- CaF2 (calcium fluoride) [Fm-3m], fluorite structure, (001)[100] shear, other stress components relaxed: HSE06 on r2SCAN geometries (remark: the same calculation in r2SCAN missed its lab check; in r2SCAN an instability sets in before the peak) estimated ideal shear strength (ISS) at the peak strain from r2SCAN 10.3 GPa
- low-density a-InGaZnO4 (ρ = 5.53 g/cm³), In atom (bonded to 5 O and 1 H; to 6 O without the defect; 1.97 Å from the defect) at an O vacancy holding one H (charge -1; as H on metal; the missing O was bonded to 3 In and 1 Zn; nearest metals In at 1.7 Å, Zn at 2.0 Å, In at 2.5 Å, In at 2.7 Å and In at 2.8 Å): HSE06 on r2SCAN geometries (remark: such values missed their lab check, which had only other elements; a learned potential made the glass; it may ionize in a larger cell; metals trap two of the electrons, and in HSE06 such forms are almost never as stable as charge +1) ¹¹⁵In quadrupolar coupling constant C_Q -176 MHz
- rutile TiO2 with 2 Y_Ti and 1 V_O per 8-f.u. cell, lowest-energy configuration found, (110) film under +2% biaxial strain, space group Imm2, ideal rutile axes with a ≤ b, single domain, 0 K, constant strain: PBEsol (remark: the same calculation in r2SCAN+rVV10 missed its lab check; for one orientation of the dopants; r2SCAN+rVV10 missed a lab check of how strain shifts anatase's soft mode; undoped rutile TiO2 comes out much too soft) out-of-plane induced polarization at 1 MV/cm (softer sense) 1.18 μC/cm2, ESD (1 MV/cm, field normal to film, softer sense) 0.59 J/cm³
- amorphous In-Ga oxide (In:Ga = 1:1), O atom (bonded to 2 In and 1 Ga; 3.15 Å from the defect) at an O vacancy (charge +2; the missing O was bonded to 2 In and 1 Ga; nearest metals In at 2.1 Å, In at 2.4 Å, Ga at 2.6 Å, Ga at 3.6 Å and In at 3.7 Å): r²SCAN (remark: not checked against measurements; a learned potential made the glass; includes a lasting rearrangement of the glass; without the cell's charged background, about 0.2 eV higher per unit of positive charge; with the core hole its sign may differ) ΔE_B(O 1s, initial state) with respect to the pristine-film O average -0.39 eV, initial-state ΔBE(O 1s) vs. the same atom without the defect -0.22 eV